Simulation summary

| crystal | space group | system | theory | result |
|---|---|---|---|---|
| (101̄4)-oriented KInO₂ surface | R3̄m, #166 | - | the study of adsorption in HSE06 (starting from r²SCAN's structures) | energy of adsorption of H₂O from the Heyd–Scuseria–Ernzerhof (HSE06) functional -0.81 eV |
| BaSrCeO4 | Pnma | - | hybrid DFT (HSE06) | calculated minimum direct band gap 3.47 eV |
| ScAl(BO₃)₂ | R3̄, #148 | - | hybrid DFT (HSE06) | calculated minimum direct band gap 6.76 eV; crystallographic density Dx 3.53 g/cm^3; decomposition energy (negative if stable) 14 meV/atom |
| (112)-oriented HfNi₂Si₂ surface | I4/mmm, #139 | no spin | DFT (r2SCAN) | WF 4.69 eV |